| compound | symmetry | theory | ε″ (interband, 0.5 eV) | ε″ (interband, 0.75 eV) | ε″ (interband, 1 eV) | ε″ (interband, 1.25 eV) | ε″ (interband, 1.5 eV) | ε″ (interband, 2 eV) |
|---|---|---|---|---|---|---|---|---|
| Au4In3Si | Pmm2, No. 25 | r2SCAN meta-GGA | 162 | 90 | 53 | 46 | 36 | 22 |
| Hf2AuAl2 | P4/mbm | r2SCAN meta-GGA | 9.2 | 30 | 27 | 19 | 21 | 22 |